Relaxed structures from a DFT study of the reaction N-SiH3* + N2H4 → N-SiH2(NHNH2)* + H2 (co-reactant's ligand exchange; following N-H* + SiH3(NiPr2) → N-SiH3* + HNiPr2; the grafted Si is bonded to one NH of the surface) on β-Si3N4(0001) with 6.0 NH2 and 6.0 NH per nm²

They can include metastable forms, forms that only their symmetry keeps from distorting, and reference structures, such as a clean host or a free molecule. Many lattices were held, and may come from another functional. Learned potentials proposed many of the starting structures, and made any amorphous part.

A slab (49 H, 71 N and 46 Si atoms), relaxed in r2SCAN+rVV10 with the first 60 atoms held:
166
Lattice="13.1581 0 0 -6.5791 11.3953 0 0 0 27.5" pbc="T T F"
H 10.907 0.976 6
H 6.859 1.361 6
H 1.971 1.461 6
H 4.328 4.775 6
H 0.28 5.159 6
H 8.55 5.26 6
H -2.251 8.573 6
H 6.859 8.958 6
H 1.971 9.058 6
H 4.546 1.866 6.36
H -0.657 2.727 6.36
H 9.269 3.005 6.359
H -2.033 5.664 6.36
H 5.922 6.525 6.36
H 2.689 6.803 6.359
H 4.546 9.463 6.36
H -0.657 10.323 6.36
H -3.89 10.602 6.359
N 8.772 0 7.197
Si 10.487 0.212 7.197
Si 7.731 1.379 7.197
Si 1.52 2.207 7.197
N -0.203 2.392 7.197
N 4.609 2.426 7.197
N 8.752 2.779 7.197
N 2.193 3.798 7.197
Si 3.908 4.011 7.197
Si 1.152 5.177 7.197
Si 8.099 6.006 7.197
N -1.97 6.225 7.197
N 6.376 6.191 7.197
N 2.173 6.577 7.197
N -4.386 7.597 7.197
Si -2.672 7.809 7.197
Si 7.731 8.975 7.197
Si 1.52 9.804 7.197
N -0.203 9.989 7.197
N 4.609 10.023 7.197
N -4.406 10.375 7.197
N 4.386 0 8.649
N 10.985 1.02 8.649
N 1.97 1.372 8.649
N 6.783 1.406 8.649
Si 5.059 1.591 8.649
Si -1.152 2.42 8.649
Si 9.251 3.586 8.649
N -2.193 3.799 8.649
N 4.406 4.818 8.649
N 0.203 5.205 8.649
N 8.549 5.171 8.649
Si -1.52 5.389 8.649
Si 5.427 6.218 8.649
Si 2.672 7.384 8.649
N 4.386 7.597 8.649
N -2.173 8.617 8.649
N 1.97 8.969 8.649
N 6.782 9.003 8.649
Si 5.059 9.188 8.649
Si -1.152 10.017 8.649
Si -3.908 11.183 8.649
Si 10.492 0.201 10.102
Si 7.738 1.39 10.102
Si 1.506 2.208 10.102
N -0.219 2.392 10.094
N 4.618 2.414 10.095
N 8.76 2.791 10.093
N 2.193 3.799 10.131
Si 3.914 3.998 10.1
Si 1.159 5.189 10.102
Si 8.087 6.006 10.101
N -1.961 6.212 10.094
N 6.361 6.189 10.093
N 2.183 6.591 10.095
N -4.385 7.596 10.13
Si -2.664 7.797 10.101
Si 7.739 8.986 10.101
Si 1.505 9.804 10.102
N -0.219 9.989 10.092
N 4.617 10.01 10.096
N -4.4 10.39 10.094
N 2.192 11.394 10.132
N 4.383 0.002 11.644
N 10.988 1.004 11.554
N 1.951 1.378 11.556
N 6.796 1.421 11.556
Si 5.077 1.587 11.557
Si -1.163 2.408 11.556
Si 9.246 3.599 11.556
N -2.193 3.798 11.647
N 4.412 4.802 11.555
N 0.215 5.22 11.556
N 8.533 5.173 11.553
Si -1.506 5.386 11.556
Si 5.42 6.205 11.554
Si 2.671 7.401 11.554
N -2.168 8.601 11.555
N 1.95 8.971 11.558
N 6.797 9.013 11.554
Si 5.078 9.185 11.556
Si -1.166 10.009 11.551
Si -3.914 11.2 11.556
N 4.39 7.597 11.653
N -0.156 2.421 12.937
N 4.566 2.452 12.94
N 8.753 2.724 12.937
N 6.427 6.212 12.934
N -2.018 6.252 12.936
N 2.188 6.513 12.938
N -0.159 10.031 12.925
N 4.57 10.059 12.932
N -4.409 10.325 12.94
Si 10.48 0.233 13.021
Si 7.722 1.363 13.023
Si 1.537 2.208 13.02
Si 3.899 4.022 13.014
Si 1.144 5.155 13.017
Si 8.123 6.005 13.017
Si -2.68 7.826 13.019
Si 7.724 8.961 13.018
Si 1.532 9.817 13.016
N 8.776 0 13.182
N 2.196 3.797 13.181
N -4.385 7.598 13.179
H 4.146 1.818 13.622
H 9.51 2.677 13.621
H -0.502 3.089 13.628
H -2.439 5.619 13.619
H 2.964 6.429 13.597
H 6.1 6.912 13.602
H -3.651 10.279 13.623
H -0.501 10.701 13.615
H 4.258 9.441 13.676
H 1.73 7.938 14.303
N 10.911 1.138 14.426
N 6.727 1.283 14.429
N 2.101 1.379 14.427
N 4.345 4.93 14.426
N 0.147 5.101 14.427
N 8.684 5.176 14.423
N -2.233 8.728 14.422
N 1.954 8.926 14.432
N 6.718 8.874 14.42
H 5.337 5.105 14.54
H -0.528 5.846 14.542
H 1.79 0.427 14.563
H 11.894 1.328 14.569
H 6.064 2.027 14.591
H 8.379 4.221 14.56
H -1.251 8.934 14.551
H 6.075 9.629 14.624
H 10.473 0.803 15.275
H 7.208 1.007 15.275
H 2.033 1.916 15.281
H 3.946 4.552 15.277
H 0.653 4.929 15.286
H 8.629 5.71 15.28
H -2.658 8.406 15.282
H 7.185 8.568 15.264
H 4.873 7.673 15.47
Si 2.334 9.397 16.019
H 2.017 10.823 16.301
N 4.57 7.914 16.411
N 4.023 9.245 16.368
H 3.845 7.247 16.676
H 1.564 8.501 16.936
H 4.42 9.793 17.121

A slab (49 H, 71 N and 46 Si atoms), relaxed in r2SCAN+rVV10 with the first 60 atoms held:
166
Lattice="13.1581 0 0 -6.5791 11.3953 0 0 0 27.5" pbc="T T F"
H 10.907 0.976 6
H 6.859 1.361 6
H 1.971 1.461 6
H 4.328 4.775 6
H 0.28 5.159 6
H 8.55 5.26 6
H -2.251 8.573 6
H 6.859 8.958 6
H 1.971 9.058 6
H 4.546 1.866 6.36
H -0.657 2.727 6.36
H 9.268 3.005 6.359
H -2.033 5.664 6.36
H 5.922 6.525 6.36
H 2.69 6.803 6.359
H 4.546 9.463 6.36
H -0.657 10.323 6.36
H -3.89 10.602 6.359
N 8.772 0 7.197
Si 10.487 0.212 7.197
Si 7.731 1.378 7.197
Si 1.52 2.207 7.197
N -0.203 2.392 7.197
N 4.609 2.426 7.197
N 8.752 2.779 7.197
N 2.193 3.798 7.197
Si 3.908 4.011 7.197
Si 1.152 5.177 7.197
Si 8.099 6.006 7.197
N -1.97 6.225 7.197
N 6.376 6.19 7.197
N 2.173 6.577 7.197
N -4.386 7.597 7.197
Si -2.672 7.809 7.197
Si 7.731 8.975 7.197
Si 1.52 9.804 7.197
N -0.203 9.989 7.197
N 4.609 10.023 7.197
N -4.406 10.375 7.197
N 4.386 0 8.649
N 10.985 1.02 8.649
N 1.97 1.372 8.649
N 6.782 1.406 8.649
Si 5.059 1.591 8.649
Si -1.152 2.42 8.649
Si 9.251 3.586 8.649
N -2.193 3.798 8.649
N 4.406 4.818 8.649
N 0.203 5.205 8.649
N 8.549 5.171 8.649
Si -1.52 5.39 8.649
Si 5.427 6.218 8.649
Si 2.672 7.384 8.649
N 4.386 7.597 8.649
N -2.173 8.617 8.649
N 1.97 8.969 8.649
N 6.782 9.003 8.649
Si 5.059 9.188 8.649
Si -1.152 10.017 8.649
Si -3.908 11.183 8.649
Si 10.493 0.201 10.102
Si 7.739 1.389 10.101
Si 1.505 2.208 10.102
N -0.219 2.392 10.095
N 4.617 2.413 10.095
N 8.761 2.791 10.094
N 2.193 3.799 10.132
Si 3.914 3.998 10.101
Si 1.159 5.189 10.101
Si 8.086 6.007 10.101
N -1.962 6.212 10.095
N 6.36 6.19 10.094
N 2.182 6.59 10.094
N -4.387 7.597 10.13
Si -2.665 7.798 10.102
Si 7.738 8.987 10.101
Si 1.505 9.803 10.103
N -0.219 9.988 10.094
N 4.617 10.01 10.095
N -4.4 10.39 10.094
N 2.194 11.394 10.132
N 4.384 0.001 11.646
N 10.99 1.003 11.555
N 1.952 1.376 11.555
N 6.795 1.416 11.552
Si 5.077 1.586 11.556
Si -1.163 2.409 11.557
Si 9.245 3.601 11.557
N -2.194 3.799 11.65
N 4.411 4.801 11.555
N 0.215 5.22 11.556
N 8.532 5.175 11.555
Si -1.506 5.387 11.557
Si 5.418 6.205 11.555
Si 2.67 7.4 11.553
N 4.388 7.597 11.649
N -2.171 8.602 11.555
N 1.95 8.971 11.56
N 6.794 9.017 11.555
Si 5.076 9.185 11.554
Si -1.165 10.006 11.554
Si -3.912 11.199 11.555
N -0.155 2.424 12.938
N 4.572 2.454 12.938
N 8.748 2.725 12.937
N 6.424 6.218 12.937
N -2.013 6.256 12.938
N 2.192 6.512 12.938
N -0.16 10.014 12.931
N 4.561 10.053 12.935
N -4.408 10.325 12.939
Si 10.473 0.232 13.019
Si 7.717 1.362 13.019
Si 1.539 2.208 13.018
Si 3.901 4.021 13.016
Si 1.146 5.157 13.016
Si 8.119 6.009 13.017
Si -2.678 7.829 13.022
Si 7.724 8.961 13.016
Si 1.53 9.813 13.021
N 8.77 0 13.18
N 2.196 3.797 13.18
N -4.386 7.599 13.177
H 4.179 1.822 13.635
H 9.505 2.674 13.621
H -0.494 3.104 13.62
H -2.427 5.624 13.624
H 2.979 6.41 13.584
H 6.086 6.901 13.616
H 4.189 9.414 13.634
H -3.644 10.27 13.615
H -0.521 10.65 13.641
H 1.832 7.932 14.3
N 10.911 1.139 14.421
N 6.731 1.295 14.436
N 2.098 1.375 14.428
N 4.336 4.933 14.419
N 0.147 5.099 14.425
N 8.682 5.177 14.422
N -2.264 8.727 14.437
N 1.998 8.931 14.43
N 6.719 8.891 14.424
H 1.78 0.422 14.548
H 11.892 1.35 14.545
H 6.135 2.09 14.626
H 8.378 4.222 14.557
H 5.316 5.145 14.555
H -0.512 5.856 14.55
H 6.076 9.657 14.577
H -1.297 8.917 14.671
H 7.257 0.988 15.249
H 10.495 0.791 15.276
H 1.998 1.907 15.283
H 3.895 4.628 15.277
H 0.655 4.914 15.28
H 8.632 5.711 15.28
H -2.768 8.427 15.262
H 7.214 8.654 15.275
Si 2.237 9.416 16.04
H -0.808 10.973 16.041
H 3.52 10.137 16.292
N -0.29 10.219 16.488
N 1.083 10.581 16.584
H 2.238 8.161 16.844
H 1.312 11.256 17.305
H -0.685 10.044 17.408

A slab (49 H, 71 N and 46 Si atoms), relaxed in r2SCAN+rVV10 with the first 60 atoms held:
166
Lattice="13.1581 0 0 -6.5791 11.3953 0 0 0 27.5" pbc="T T F"
H 10.907 0.976 6
H 6.859 1.361 6
H 1.971 1.461 6
H 4.328 4.775 6
H 0.28 5.159 6
H 8.55 5.26 6
H -2.251 8.573 6
H 6.859 8.958 6
H 1.971 9.058 6
H 4.546 1.866 6.36
H -0.657 2.727 6.36
H 9.268 3.005 6.359
H -2.033 5.664 6.36
H 5.922 6.525 6.36
H 2.69 6.803 6.359
H 4.546 9.463 6.36
H -0.657 10.323 6.36
H -3.89 10.602 6.359
N 8.772 0 7.197
Si 10.487 0.212 7.197
Si 7.731 1.378 7.197
Si 1.52 2.207 7.197
N -0.203 2.392 7.197
N 4.609 2.426 7.197
N 8.752 2.779 7.197
N 2.193 3.798 7.197
Si 3.908 4.011 7.197
Si 1.152 5.177 7.197
Si 8.099 6.006 7.197
N -1.97 6.225 7.197
N 6.376 6.19 7.197
N 2.173 6.577 7.197
N -4.386 7.597 7.197
Si -2.672 7.809 7.197
Si 7.731 8.975 7.197
Si 1.52 9.804 7.197
N -0.203 9.989 7.197
N 4.609 10.023 7.197
N -4.406 10.375 7.197
N 4.386 0 8.649
N 10.985 1.02 8.649
N 1.97 1.372 8.649
N 6.782 1.406 8.649
Si 5.059 1.591 8.649
Si -1.152 2.42 8.649
Si 9.251 3.586 8.649
N -2.193 3.798 8.649
N 4.406 4.818 8.649
N 0.203 5.205 8.649
N 8.549 5.171 8.649
Si -1.52 5.39 8.649
Si 5.427 6.218 8.649
Si 2.672 7.384 8.649
N 4.386 7.597 8.649
N -2.173 8.617 8.649
N 1.97 8.969 8.649
N 6.782 9.003 8.649
Si 5.059 9.188 8.649
Si -1.152 10.017 8.649
Si -3.908 11.183 8.649
Si 10.493 0.201 10.104
Si 7.739 1.391 10.102
Si 1.505 2.207 10.102
N -0.22 2.392 10.094
N 4.616 2.413 10.094
N 8.762 2.791 10.095
N 2.192 3.798 10.132
Si 3.913 3.997 10.101
Si 1.158 5.189 10.102
Si 8.086 6.006 10.102
N -1.962 6.213 10.094
N 6.362 6.189 10.093
N 2.183 6.589 10.093
N -4.386 7.597 10.132
Si -2.665 7.798 10.102
Si 7.738 8.988 10.102
Si 1.505 9.803 10.102
N -0.219 9.989 10.094
N 4.616 10.01 10.094
N -4.4 10.39 10.094
N 2.193 11.394 10.136
N 4.384 0.002 11.643
N 10.992 1.002 11.56
N 1.948 1.376 11.557
N 6.796 1.425 11.555
Si 5.077 1.587 11.555
Si -1.164 2.41 11.555
Si 9.248 3.602 11.557
N -2.192 3.801 11.645
N 4.413 4.799 11.554
N 0.217 5.229 11.557
N 8.53 5.174 11.556
Si -1.505 5.389 11.556
Si 5.419 6.203 11.553
Si 2.672 7.397 11.551
N 4.389 7.593 11.642
N -2.168 8.601 11.556
N 1.947 8.966 11.558
N 6.793 9.018 11.556
Si 5.074 9.18 11.553
Si -1.166 10.008 11.553
Si -3.914 11.2 11.556
N -0.157 2.439 12.935
N 4.558 2.449 12.935
N 8.761 2.722 12.939
N 6.423 6.22 12.936
N -2.02 6.253 12.937
N 2.2 6.515 12.943
N -0.162 10.029 12.933
N 4.542 10.037 12.93
N -4.404 10.323 12.938
Si 10.476 0.225 13.024
Si 7.722 1.367 13.022
Si 1.536 2.213 13.018
Si 3.899 4.021 13.015
Si 1.146 5.163 13.019
Si 8.117 6.008 13.02
Si -2.682 7.827 13.02
Si 7.723 8.961 13.018
Si 1.531 9.814 13.014
N 8.767 0.002 13.187
N 2.194 3.802 13.18
N -4.388 7.599 13.182
H 4.137 1.816 13.617
H 9.508 2.681 13.633
H -0.487 3.134 13.608
H -2.439 5.619 13.619
H 2.996 6.394 13.576
H 6.085 6.903 13.615
H 4.164 9.407 13.634
H -3.643 10.27 13.617
H -0.502 10.714 13.61
H 1.915 7.936 14.285
N 10.953 1.086 14.441
N 6.712 1.304 14.414
N 2.095 1.378 14.423
H 11.926 1.372 14.446
N 4.34 4.932 14.416
N 0.143 5.104 14.421
N 8.678 5.175 14.424
N -2.242 8.731 14.423
N 2.005 8.944 14.432
N 6.715 8.896 14.423
H 1.789 0.422 14.543
H 5.32 5.142 14.546
H -0.527 5.851 14.546
H 6.035 2.037 14.568
H 8.369 4.222 14.563
H -1.265 8.953 14.556
H 6.064 9.659 14.557
H 10.757 0.52 15.265
H 7.129 0.968 15.271
H 2.009 1.905 15.283
H 3.909 4.616 15.275
H 0.635 4.903 15.282
H 8.632 5.709 15.282
H -2.67 8.413 15.283
H 7.216 8.689 15.278
Si 1.811 9.45 16.051
H 9.137 1.149 16.257
H 0.502 10.136 16.28
N 2.951 10.617 16.649
H 1.907 8.218 16.879
N 9.139 0.537 17.07
H 3.699 10.295 17.248
H 8.195 0.513 17.447
